Computed values

| Compound | Symmetry | Case | Functional | Remark | Result |
|---|---|---|---|---|---|
| Hf2Pd | I4/mmm | r2SCAN structure | r²SCAN with spin–orbit coupling | - | specific Sharvin conductance, (001) plane 0.570 ×10¹⁵ S/m²; specific Sharvin conductance, (100) plane 0.619 ×10¹⁵ S/m²; specific Sharvin conductance, (110) plane 0.601 ×10¹⁵ S/m²; specific Sharvin conductance, (101) plane 0.615 ×10¹⁵ S/m²; specific Sharvin conductance, (111) plane 0.604 ×10¹⁵ S/m² |
| adsorbed tin cluster of 6 atoms on clean MgO(100) | - | best structure from the search, no reaction with the substrate | rev-vdW-DF2 | the same calculation in r2SCAN+rVV10 missed its lab check; the program warned about an electronic state | cohesive energy per atom of the adsorbed cluster, including its bonding to the surface, vs. free atoms (positive = bound) 2.82 eV |
| beta-trisilicon tetranitride | P6<sub>3</sub>/m, hexagonal | substitutional Hf on the Si site (Hf<sub>Si</sub>), charge -1, spin 1/2, about Cs symmetry, nucleus: Si with 4 N at 1.67 to 1.77 Å, 2.95 Å from the atom with the most spin | PBEsol on HSE06 geometries | the isotropic part lacks core polarization | ²⁹Si isotropic hf coupling (A<sub>xx</sub> + A<sub>yy</sub> + A<sub>zz</sub>)/3 -22.4 MHz; b(²⁹Si) (A∥ = a + 2b) -0.94 MHz |
| gas-phase reaction Sc(allyl)3 → Sc(allyl)2 + allyl | - | - | CCSD(T)//PBE0-D3(BJ) | not checked against measurements; the program warned about an electronic state | bond dissociation energy at 298 K (as an enthalpy) 304.0 kJ mol⁻¹ |
| elemental silicon | - | substitutional Y impurity (Y<sub>Si</sub>) | r²SCAN with HSE06 band edges | not converged with the cell's size; a charge may not be stable; this method missed its lab check on levels | ZPL (h⁺ capture at q = -1) 0.66 eV |
| otherwise H-covered InN(0001)-2×2 with N adatoms | - | reaction NH2* + H* → NH3(g) (recombinative desorption) at an adatom and the nearest rest atom (N-H and In-NH2), 1.30 nm² cell | transition-state theory on RPBE//r²SCAN+rVV10 | r2SCAN+rVV10 missed its lab check on barriers; the products lie above the transition state | base-10 logarithm of the barrier-crossing rate constant in s⁻¹ at 400 °C 1.4; base-10 logarithm of the barrier-crossing rate constant in s⁻¹ at 550 °C 3.5; base-10 logarithm of the barrier-crossing rate constant in s⁻¹ at 700 °C 5.0 |
| periodic anatase TiO<sub>2</sub>/SnO<sub>2</sub> (001) heterostructure | - | 3/1 cation-plane stacking, zero stress, P-4m2, ideal anatase axes a ≤ b | PBEsol on r²SCAN+rVV10 geometries | not checked against measurements | mean Born dynamical charge of titanium in the a direction 6.49 e; mean Born charge of titanium in the b direction 6.49 e; average dynamical effective charge of titanium in the c direction 5.26 e; mean Born dynamical charge of tin in the a direction 4.00 e; mean Born charge of tin in the b direction 4.00 e; average dynamical effective charge of tin in the c direction 5.19 e |
| gas-phase dissociation Y(tBu)Cl2 → YCl2 + tBu | - | - | B2GP-PLYP-D3(BJ)//ωB97X-D3(BJ) | not checked against measurements | bond dissociation energy (BDE) at 0 K 2.48 eV |
| HfO<sub>2</sub> in the P21/c phase with Zr/(total cations) = 25% and the dopants filling adjacent cation sheets one at a time perpendicular to the polar cell's a axis | - | Hf<sub>24</sub>Zr<sub>8</sub>O<sub>64</sub> cell at its equilibrium lattice parameters | r²SCAN+rVV10 | - | crystallographic density 9.098 g/cm^3; effective phonon frequency of the polar modes 347 cm^-1 |
| a-HfO<sub>2</sub>-coated a-Al<sub>2</sub>O<sub>3</sub> | - | Hf atom (bonded to 6 O at 1.92 to 2.23 Å; 3.0 Å from the defect's centre; 5.9 Å into the amorphous HfO2 from the interface) at interstitial H (charge +1; 4.7 Å into the amorphous HfO2 from the interface) in a stack | r²SCAN ΔSCF on HSE06 geometries | atoms' shifts narrowly missed their lab check; one small model of the interface; the frozen core made Hf's shifts 21% too large in test molecules | core-level shift (CLS) of Hf 4f from its mean binding energy inside the pristine (defect-free) amorphous HfO<sub>2</sub> -0.16 eV |
| zinc-blende GeSi | F-43m, cubic | substitutional Cr on the Ge site (Cr<sub>Ge</sub>), ordered structure, neutral charge state, 2 unpaired electrons, defect concentration 1×10²⁰ cm⁻³ | HSE06 (partly with r²SCAN force constants) + T-matrix and Boltzmann transport | the same calculation in r2SCAN missed its lab check; leaves out scattering by the defect's spin or reorientation; from a small supercell, whose images affect the defect strongly; the real, disordered material conducts heat much less well | κ<sub>L</sub> (300 K, boundary MFP 20 nm) 8.02 W m-1 K-1; κ<sub>L</sub> (300 K, boundary MFP 100 nm) 16.6 W m-1 K-1; κ<sub>L</sub> (300 K, boundary MFP 1000 nm) 30.3 W m-1 K-1 |
| reaction Ti(CH3)2Cp2(g) + 2 SiH3N(CH3)2(g) → TiSi2(s) + 2 CH3NCH2(g) + 6 C2H4(g) | - | - | CCSD(T) with measured sublimation enthalpies and rev-vdW-DF2's formation energy of the solid | - | ΔH<sub>r</sub> at 298 K 3.23 eV |
| Si-Si oxidation in the SiH<sub>2</sub>(SiH<sub>3</sub>)-SiH<sub>3</sub> silicon cluster model by Br<sub>2</sub>(aq) | - | +3 explicit H2O, 1 M etchant, 1-step oxidation | ωB97M-V/SMD//B3LYP-D4 | this method missed its lab check; a lower path may exist | gas-phase electronic term ΔE‡_gas of the Gibbs energy of activation at 25 °C 42.1 kJ mol⁻¹; solvation contribution to the Gibbs free energy of activation (implicit solvent, 25 °C) 0.0 kJ mol⁻¹; zero-point correction to the Gibbs free energy barrier at 25 °C 1.0 kJ mol⁻¹; thermal enthalpy correction to ΔG‡ (excluding ZPE) at 25 °C 3.1 kJ mol⁻¹; activation entropy term −TΔS‡ at 25 °C 42.7 kJ mol⁻¹ |
| Mg_Al at the 180° (21-30) domain wall in wurtzite AlN | - | kinked IDB*, kink spacing 2½ cells, migrating by kink motion, charge state -1, one defect per 82 Å² of wall | LDA on r²SCAN+rVV10 geometries | not checked against measurements; uncorrected for its images' field, which can attract the wall | defect-to-DW binding energy (positive means attraction) 0.077 eV; absolute difference in defect energy between the two domains 0.000 eV |
| Si dangling bond (Si_3≡Si•) with added Cl near the Al<sub>2</sub>O<sub>3</sub>/Si(001) interface | - | 0.9 Å deep in Si, interface 1, top Al<sub>2</sub>O<sub>3</sub>/Si(001) interface | DFT (r2SCAN) | one site in one model; the site was built around H, so may be tight; a lower structure may be missing; not checked against measurements | binding energy E<sub>b</sub> referenced to an isolated Cl atom, positive for a bound state, with the defect charge unchanged at -1 1.98 eV |
| gas-phase reaction BCl2(O2CH) → BCl2 + O2CH | - | - | a collision-limit estimate on ωB97M-V//PBE0-D3(BJ) | not checked against measurements | log10(k∞,max/s⁻¹) at 200 °C -42.3; log10(k∞,max/s⁻¹) at 300 °C -31.6; log10(k∞,max/s⁻¹) at 400 °C -24.2 |
| PdAl | P213 | interstitial N | RPBE + defect scattering theory | not checked against measurements | residual resistivity increase per at.% of defects, dilute limit 54.4 μΩ cm per at.% |
| H interstitial in amorphous In<sub>2</sub>O<sub>3</sub> | - | E<sub>F</sub> at the CBM, referenced to ½H<sub>2</sub> | hybrid DFT (HSE06) | a learned potential made the glass; not checked against measurements | σ(E<sub>f</sub>) over sites, q = +1 0.24 eV; site-to-site spread (1σ) in the formation energy of the -1 state with only the hydride counted for the -1 state 0.30 eV |
| the first transition state in the aqueous cleavage of the Si-Si bond of SiH2(SiH3)-SiH3 (a cluster model of silicon) by OH⁻ with N(CH3)4⁺ | - | 3 further explicit waters, etchant at 1 mol/L, its parts already together, associative path; at this point: Si-O forms | ωB97M-V/SMD//B3LYP-D4 | - | Si-Si Wiberg bond order (bond to the leaving group) 0.99; IAO partial charge of the central Si 0.29 e; IAO charge on the leaving Si 0.37 e; Wiberg index of the developing Si···O bond 0.19 |
| P6_3mc AlN | - | film orientation (0001), -1% biaxial strain, lowest unconstrained path located for switching 48 formula units | DFT-PBEsol | not checked against measurements | polarization switching barrier 99.2 meV per formula unit |
| bare Cu(111) | - | reaction RuO4 → RuO3* + O* at a full inhibitor layer of aniline (bound by aniline → C6H6N* + ½ H2; 5.4 per nm²), 1.48 nm² cell | rev-vdW-DF2//r²SCAN+rVV10 | not checked against measurements; the top may be a constrained point on the way into the layer | TS energy relative to separated reactants 3.33 eV; inhibitor-induced shift in transition-state energy (inhibited minus uninhibited surface, each at its best site) 5.13 eV |
| columbium | - | Ga–vacancy pair (Ga<sub>Nb</sub>–V<sub>Nb</sub>), in the lowest-energy configuration along its migration path | DFT (r2SCAN) | the same calculation in PBEsol missed its lab check | defect relaxation volume -11.3 Å³ |
| zinc-blende ZnS(110), with one H2S for each top Zn, a third of them split into SH and H | - | - | PBEsol ΔSCF on r²SCAN+rVV10 geometries | its lab check passed, but had no case like this; the surface is metastable, as it has a lower form; its calibration, in a metal, may not carry over | Zn 2p3/2 core-electron binding energy (CEBE) in the slab interior at ~6 Å depth, referred to vacuum and anchored to one measured line 1026.46 eV |
| fluorine-doped silicate glass (SiOF) with 7 at% F (Si<sub>36</sub>F<sub>8</sub>O<sub>68</sub> supercell) | - | reaction Si-F + HF → Si-F + HF of one molecule with one Si-F bond, one 1.58 Å bond sampled as typical, leaving F initially bonded to 1 Si, attacked Si lying 1.58 Å from its F neighbour and 1.60, 1.60 and 1.61 Å from its three O neighbours | rev-vdW-DF2 on r²SCAN+rVV10 geometries | barely checked against measurements; the glass is a bond-switching model; probably about 0.2 eV too low, to judge by coupled cluster on molecules | reaction barrier measured from the free molecule and the empty glass 1.16 eV; energy barrier relative to the most stable pre-reaction complex at the bond 1.45 eV |
| amorphous MoO<sub>3</sub> slab with a surface OH density of 4.1 per nm², modeling the native oxide on molybdenum | - | reaction AcOH → OAc* + H* (by O-H scission; AcOH = acetic acid), 10 Pa gas pressure, 1.46 nm² cell | transition-state theory on ωB97M-V//r²SCAN+rVV10 | r2SCAN+rVV10 missed its lab check on sticking probabilities; a lower path may exist; one patch of a glass that a learned potential made; the product can fall back, so it assumes a further step that takes 1 s; with estimated vibrations | log10 of the net turnover frequency in s⁻¹ at 150 °C, neglecting competing reactions -8.0; log10 of the net turnover frequency in s⁻¹ at 250 °C, neglecting competing reactions -9.2; log10 of the net turnover frequency in s⁻¹ at 350 °C, neglecting competing reactions -10.0; log10 of the net turnover frequency in s⁻¹ at 450 °C, neglecting competing reactions -10.6 |
| Cu native-oxide surrogate, Cu<sub>2</sub>O(100) with 5.6 bridging OH per square nanometer | - | tricarbonyl(trimethylenemethane)ruthenium adsorbed on a full inhibitor layer of acetylacetone (enol) (bound by Hacac + OH* → C5H7O2* + H2O; 2.8 per nm²), in-plane cell area 1.43 nm² | transition-state theory on optB88-vdW//r²SCAN+rVV10 | not checked against measurements; with estimated vibrations | 150 °C rate constant for desorption as the intact molecule, as log10(k/s⁻¹) 12.2 |
| TiN(001)/a-Al<sub>2</sub>O<sub>3</sub>/TiN(001) stack with 5.2 extra O atoms per nm² | - | N atom (bonded to 4 Ti at 1.96 to 2.05 Å; 4.7 Å from the defect's centre; in the electrode's outer plane) at Al on Ti's site (2.0 Å into the amorphous Al2O3 from the electrode's outer plane) in a stack | PBEsol ΔSCF on r²SCAN geometries | atoms' shifts narrowly missed their lab check; one small model of the interface; the stack has a lower, rebuilt form; includes a wider rearrangement of the stack; atoms move off their sites | Fermi-level-referenced N 1s binding energy (calibrated with one measured line) 396.25 eV; N 1s core-electron binding energy (CEBE) minus its mean inside the electrode without the defect -1.25 eV; initial-state component of the N 1s binding-energy shift, referenced to the average peak position inside the electrode in the defect-free structure -1.26 eV; final-state contribution to the N 1s core-level shift relative to the mean line inside the electrode without the defect 0.01 eV |
| Si-N bond breaking by acid hydrolysis (H<sub>3</sub>O⁺ in water, Si3N4 cluster model Si(NH<sub>2</sub>)<sub>3</sub>-N(SiH<sub>3</sub>)<sub>2</sub>) | - | with 3 extra explicit water molecules and 1 M etchant, via an associative route | PBE0-D3(BJ)/SMD//B3LYP-D4 | this method missed its lab check | Gibbs free energy change for forming the third intermediate (adduct) from the isolated reactants at 25 °C -93.9 kJ mol⁻¹; free energy of the adduct INT4 relative to the isolated reactants at 25 °C -25.6 kJ mol⁻¹; ΔG(TS5) vs. separated reactants (H transfer, 25 °C) -20.2 kJ mol⁻¹; Gibbs free energy of the fifth intermediate (adduct) relative to the separated reactants at 25 °C -29.1 kJ mol⁻¹; relative free energy of TS6 (Si-N scission, 25 °C, isolated reactants = 0) -22.0 kJ mol⁻¹; relative free energy of the product complex (PC) at 25 °C, with the sum of the isolated reactants set to zero -103.9 kJ mol⁻¹ |
| gaseous WOF | - | name: fluorooxotungsten | PBE0-D3(BJ)//ωB97X-D3(BJ) | not checked against measurements | vertical ionization potential 9.56 eV; AIE 8.83 eV; electron affinity (vertical) 1.59 eV |
| amorphous In-Ga-Zn oxide (In:Ga:Zn = 1:3:6) | - | Zn atom (neighbours O at 1.96, 2.03, 2.21 and 2.27 Å; H at 1.63 Å; nearest metal Ga at 3.06 Å; 1.63 Å from the defect) at interstitial H (charge -1; as H on metal; nearest metals Zn at 1.6 Å, Zn at 1.7 Å, Ga at 2.3 Å, Zn at 2.8 Å and In at 3.1 Å) | DFT (r2SCAN) | not checked against measurements; a learned potential made the glass; usually not the lowest form at this charge; without the cell's charged background, about 0.2 eV higher per unit of positive charge; with the core hole its sign may differ | Zn 1s binding energy shift without final-state effects, relative to the Zn average in the defect-free film 0.21 eV; initial-state Zn 1s core-level shift (CLS) from the same atom's binding energy in the pristine structure -0.40 eV |
| hydrogenated a-SiC containing 42 atom % H (Si<sub>40</sub>C<sub>44</sub>H<sub>60</sub> supercell) | - | reaction Si-C + NH3 → Si-NH2 + H-C of one molecule with one Si-C bond, for cleavage of one typical Si–C bond of length 1.91 Å, Si center bound to 4 C, departing C bound to 1 H and 3 Si, angles at C of 107°, 111° and 115° to the bond | PBE0-D3(BJ) on r²SCAN+rVV10 geometries | not checked against measurements; the glass is a bond-switching model | relative energy ΔE of the reactant complex (free gas + empty glass = 0) 1.84 eV |
| gas-phase ion-pair formation e⁻ + EtPO3H2 → CH2P(O)(OH)2⁻ + CH3⁺ + e⁻ | - | parent molecule: ethylphosphonic acid | PBE0-D3(BJ)//ωB97X-D3(BJ) | not checked against measurements | thermochemical reaction threshold ΔE(0 K) 12.03 eV |